DFT results

| Crystal | Symmetry | Case | measured | Method | Result |
|---|---|---|---|---|---|
| Eu4Sb2O | I4/mmm | - | - | WC | net moment 4.00 μB/atom |
| Fe7InCN | P4/nmm | - | - | PBEsol+DMFT | largest lasting moment of a d shell in the paramagnet 2.702 μB; largest instantaneous moment of a d shell 2.885 μB |
| cupric molybdate-III | - | (001)-plane biaxial strain: +1% | - | r2SCAN | longest distance from Cu to its first shell of neighbours 1.981 Å; strain normal to the (001) plane -0.909 % |
| trirutile copper(II) tantalate | - | - | - | PBEsol | largest spin moment on one atom 0.618 μB |
| TiReS4 | P-3m1 | - | - | r²SCAN+rVV10 | density of states within about 0.4 eV of the Fermi level 0.547 states/eV per atom; spin polarisation near the Fermi level 14.48 %; largest spin moment on one atom 0.500 μB |
| SrPb2Te3 | P-3m1 | - | - | LDA | bulk modulus 46 GPa |
| TiMnCoGa | F-43m | - | - | PBEsol | energy of formation -0.40 eV/atom |
| PdAgSn6 | P-1 | on the lattice of PdNiSn6 | - | HSE06 | computed band gap 0.00 eV |
| BaCaNH | P63mc | - | - | r2SCAN | energy of formation -0.64 eV/atom |
| CaRu2S5O | Cm | uniaxial strain ∥ [100]: +2%, transverse dimensions constant | - | r2SCAN | density of states within about 0.2 eV of the Fermi level 0.400 states/eV per atom; energy relative to the unstrained cell 3.142 meV/atom; uniaxial stress, positive in tension 3.133 GPa |
| CsHTe | P21/m | - | - | BEEF-vdW | volume 43.4 Å³/atom |
| Co8NiIr | P3m1 | - | - | mTASK | net moment 1.58 μB/atom |
| SeO2 | P42/mbc | - | refractive index 1.76 (at 589 nm) | HSE06+D3(BJ) | onset of strong absorption (10 per μm) 5.436 eV; reflectance at 589 nm 11.34 %; refractive index at 589 nm 2.016; extinction coefficient at 589 nm 0.000; refractive index at 193 nm 2.772; extinction coefficient at 193 nm 1.183 |
| Rh4CuZnGa2 | I4mm | - | - | PET-MAD-S 1.6 (machine-learned potential) | shear modulus (Hill average) 82.20 GPa; Young's modulus (Hill average) 215.0 GPa; highest zone-centre vibration of the computed cell 255.0 cm⁻¹; energy relative to the P4/mmm order with 100% unlike pairs 25.61 meV/atom; Poisson's ratio (Hill average) 0.308; longitudinal speed of sound in a polycrystal 5.270 km/s |
| Cu2HgGeS2Te2 | C2 | - | - | SevenNet-l3i5 (machine-learned potential) | shear modulus (Hill average) 16.56 GPa; Young's modulus (Hill average) 45.27 GPa; Poisson's ratio (Hill average) 0.367; longitudinal speed of sound in a polycrystal 3.604 km/s; transverse speed of sound in a polycrystal 1.652 km/s; elastic Debye temperature 190.5 K |
| La4SbP2Te | P2/m | cell parameters taken from La4SbP2Se | - | MS0 | density of states within about 0.2 eV of the Fermi level 0.294 states/eV per atom |